Computed values

Compound  System  Method  Remark  Isotropic Hf-177 hyperfine coupling of the atom with the most spin (charge state +3) [MHz]
V_O carrying 2 extra H atoms near the amorphous SiO2/orthorhombic HfO2(100) interface  0.3 Å deep in the o-phase HfO2, relative to interface 1  hybrid DFT (HSE06)  one site in one model; the passivant doesn't stay bonded at the defect; its depth differs with its charge; this method missed its lab check  248.9